DFT results

When interstitial Al in α-Al2O3 [R-3c] (in its lowest form at each charge) is calculated with r2SCAN meta-GGA (remark: not checked against measurements), the charge-state transition level (+/3+) referenced to the VBM is 5.81 eV, the linear pressure coefficient of ε(+3/+1) − E_VBM is 26 meV/GPa and the pressure coefficient of E_C − ε(+3/+1) is 24 meV/GPa.
We ran LAK on r2SCAN geometries on an O atom (bonded to 2 Ga and 1 Zn; 3.19 Å from the defect) at an O vacancy (charge 0; the missing O was bonded to 1 In, 1 Ga and 2 Zn; nearest metals Zn at 1.6 Å, Zn at 1.7 Å, In at 2.1 Å, Ga at 2.9 Å and Ga at 3.7 Å) in amorphous In-Ga-Zn oxide (In:Ga:Zn = 1:1:2) (remark: such values missed their lab check; a learned potential made the glass; includes a lasting rearrangement of the glass) and found that its nuclear quadrupole coupling constant C_Q of ¹⁷O is 5.47 MHz.
We ran r2SCAN meta-GGA on B-site As at the (111) ISF in BN [F4̄3m] (defect charge of 0) (remark: not checked against measurements; a lower structure may be missing) and found that its segregation energy at the site closest to the fault plane (negative = bound) is -0.203 eV and its change in fault energy per 1% of sites, estimated for a dilute random solid solution is 4.3 mJ/m².
We ran r2SCAN meta-GGA on an ordered alloy with boron at a site fraction x = 1/32 on the silicon sublattice of Si [Fd3̄m] (electrically neutral I4̄3m cell of Si₃₁B, tensile test along [111], fully relaxed apart from the imposed strain) and found that its elastic strain energy per atom under a tensile strain of 1% is 1.1 meV per atom, its elastic strain energy per atom under a tensile strain of 2.5% is 6.7 meV per atom, its elastic strain energy per atom under a tensile strain of 5% is 26.6 meV per atom, its elastic strain energy per atom under a tensile strain of 7.5% is 58.7 meV per atom, its elastic strain energy per atom under a tensile strain of 10% is 101.7 meV per atom and its elastic strain energy per atom under a tensile strain of 12.5% is 153.9 meV per atom.
We ran r2SCAN on HSE06 geometries on an Al-for-Ge substitution in argutite (GeO₂) (charge 0, spin 1/2, about Cs symmetry, nucleus: O with 2 Ge at 1.85 to 1.87 Å and 1 Al at 1.91 Å, 2.66 Å from the atom with the most spin, mean of 2 alike) and found that its ¹⁷O quadrupolar coupling constant C_Q is 6.09 MHz and its net unpaired spin inside the atomic Voronoi polyhedron is 0.048 electrons.
We ran RPBE//rev-vdW-DF2 on *CH₂OH → *CHOH + *H over Mo(111) and found that its intrinsic activation energy of the surface step, from the adsorbed reactant is 0.67 eV.
We ran r2SCAN with HSE06 band edges on an interstitial B atom in AlAs (remark: a lower state may be missing) and found that its zero-phonon energy for hole capture at a centre of charge 0 is 1.31 eV, its lattice relaxation energy for hole capture by the 0 charge state is 0.41 eV and its luminescence band width at room temperature for capture of a hole by the defect with charge 0 is 0.36 eV.
When the gas-phase reaction MoOF4 + SiF(OH)(OSiH3)2 → Mo(OSiF(OSiH3)2)(OH)F4 (second reactant: a molecular model of a silanol beside a fluoride; surface modeled: silica) is calculated with r2SCAN-D4//ωB97X-D3(BJ) (remark: not checked against measurements), the molar reaction enthalpy Δ_rH at T = 298 K is -0.6 kJ mol⁻¹.
When the wet-etch step in which aqueous F⁻ breaks the Sc-O bond of the Sc₂O₃ cluster model Sc(OH)₂(H₂O)-OSc(OH)₂(H₂O) (3 additional explicit waters, etchant concentration 1 mol/L, via initial coordination of the entering group to the metal) is calculated with ωB97M-V/SMD//B3LYP-D4 (remark: this method missed its lab check; the metal has fewer neighbors than in many solids, so may react far more easily than its film; the metal may hold too few waters; ωB97M-V's barriers on metals are below measured ones; forms with a further bridge, which can be much lower, were left out), the gas-phase electronic contribution to the activation free energy at 25 °C is -2.7 kJ mol⁻¹, the continuum solvation correction ΔΔG_solv to the free-energy barrier at 25 °C is 42.8 kJ mol⁻¹, the ZPE correction to the activation free energy at 25 °C is 3.3 kJ mol⁻¹, the thermal enthalpy contribution to ΔG‡ at 25 °C is -4.5 kJ mol⁻¹ and the ΔG‡ − ΔH‡ at 25 °C (entropic term, −TΔS‡) is 8.7 kJ mol⁻¹.
We ran ωB97M-V//ωB97X-D3(BJ) on the SiH₃⁺ + Cl + 2e⁻ channel in electron ionization of gaseous SiH₃Cl (remark: not checked against measurements) and found that its thermochemical onset at 0 K is 12.67 eV.
We ran r2SCAN meta-GGA on a Pb-for-Ta substitution in B-Ta₂O₅ [C2/c] and found that its number of unpaired spins in charge state +1 is 0.0, its number of unpaired spins in charge state 0 is 1, its number of unpaired spins in charge state -1 is 0.0 and its number of unpaired spins in charge state -3 is 0.0.
When an interstitial P atom in gamma-InSe [R3m] is calculated with HSE06 hybrid DFT, the shortest P–Se bond length, q = +1 is 2.32 Å, the shortest P–In bond length, q = 0 is 2.46 Å and the shortest P–In bond length, q = -1 is 2.44 Å.